- WMoN2 [Amm2]: PET-OMAD-S (machine-learned potential) G_Hill 119.1 GPa, modulus of elasticity (Hill average) 320.2 GPa, maximum zone-centre vibrational frequency of the computational cell 541.6 1/cm, total energy minus that of the P-6m2 configuration in which 25% of pairs are unlike 4.257 meV atom⁻¹, νH 0.344, aggregate compressional wave velocity VP 6.259 km/s
- copper bismuth sulfide (Cu2BiS3) [P21/c]: PET-OMat-S (machine-learned potential) G_Hill 15.22 GPa, modulus of elasticity (Hill average) 41.52 GPa
- Ge3Hf3N8 [P-6]: PET-OMat-S (machine-learned potential) G_Hill 34.98 GPa, modulus of elasticity (Hill average) 96.89 GPa, elastic stiffness c11 189.3 GPa, elastic stiffness c12 129.0 GPa, elastic stiffness c13 92.47 GPa, elastic stiffness c33 261.9 GPa
- MgZn4O5 [P63mc]: MACE-MPA-0 (machine-learned potential) G_Hill 41.46 GPa, modulus of elasticity (Hill average) 112.3 GPa, total energy minus that of the P3m1 configuration in which 20% of pairs are unlike 0.438 meV atom⁻¹, νH 0.355, aggregate compressional wave velocity VP 6.125 km/s, polycrystalline transverse sound velocity 2.905 km/s